- 4H-SiC (space group P63mc), Al on Si's site next to F on C's site, 4H polytype, charge +1, spin 1/2, on the hexagonal site of Si and the quasi-cubic site of C, about Cs symmetry: PBEsol on HSE06 geometries (remark: this charge is never the stable one) combined contribution of all aluminum atoms to the net spin magnetisation 0.03 electrons, combined contribution of all carbon atoms to the net spin magnetisation 0.24 electrons, combined contribution of all fluorine atoms to the net spin magnetisation 0.11 electrons, combined contribution of all silicon atoms to the net spin magnetisation 0.62 electrons
- alpha-Al₂O₃ (space group R3̄c), point defect Rhᵢ, spin-1 center in the +1 charge state, symmetry close to S₆: HSE06 combined contribution of all aluminum atoms to the net spin magnetisation -0.02 electrons, combined contribution of all oxygen atoms to the net spin magnetisation 0.51 electrons, combined contribution of all rhodium atoms to the net spin magnetisation 1.51 electrons
- zircon-type ZrSiO₄, (Al_Si–Hᵢ) defect complex, spin-1/2 center with charge +1 and roughly C1 symmetry: HSE06 combined contribution of all aluminum atoms to the net spin magnetisation 0.00 electrons, combined contribution of all hydrogen atoms to the net spin magnetisation 0.00 electrons, combined contribution of all oxygen atoms to the net spin magnetisation 1.03 electrons, combined contribution of all silicon atoms to the net spin magnetisation 0.00 electrons, combined contribution of all zirconium atoms to the net spin magnetisation -0.02 electrons
- HfZrO4 (space group Pc), Al on Zr's site next to Ta on Hf's site, polar orthorhombic phase, Hf and Zr in alternate (001) planes, charge +1, spin 1/2, about C1 symmetry: r²SCAN on HSE06 geometries (remark: a lower, rearranged state exists) combined contribution of all aluminum atoms to the net spin magnetisation -0.01 electrons, combined contribution of all hafnium atoms to the net spin magnetisation -0.01 electrons, combined contribution of all oxygen atoms to the net spin magnetisation 1.03 electrons, combined contribution of all tantalum atoms to the net spin magnetisation 0.00 electrons, combined contribution of all zirconium atoms to the net spin magnetisation -0.01 electrons
- AlN, (Ga_Al–V_Al) defect complex, charge state 0, total spin 3/2, point group approx. Cs: DD-PBE0 on HSE06 geometries combined contribution of all aluminum atoms to the net spin magnetisation 0.01 electrons, combined contribution of all gallium atoms to the net spin magnetisation 0.00 electrons, combined contribution of all nitrogen atoms to the net spin magnetisation 2.99 electrons
- baddeleyite-type HfO₂, (Al_Hf–Sc_Hf) defect complex, spin-1/2 center with charge -1 and roughly C1 symmetry: PBEsol on HSE06 geometries (remark: this charge is never the stable one) combined contribution of all aluminum atoms to the net spin magnetisation 0.00 electrons, combined contribution of all hafnium atoms to the net spin magnetisation -0.01 electrons, combined contribution of all oxygen atoms to the net spin magnetisation 1.01 electrons, combined contribution of all scandium atoms to the net spin magnetisation 0.01 electrons
- wurtzite GaN (space group P63mc), Al on Ga's site next to Mg on Ga's site, charge 0, spin 1/2, about C1 symmetry: HSE06 (remark: may not be the lowest state of this charge; not fully relaxed; the cell is far too small for this state) combined contribution of all aluminum atoms to the net spin magnetisation 0.00 electrons, combined contribution of all gallium atoms to the net spin magnetisation -0.08 electrons, combined contribution of all magnesium atoms to the net spin magnetisation 0.00 electrons, combined contribution of all nitrogen atoms to the net spin magnetisation 1.08 electrons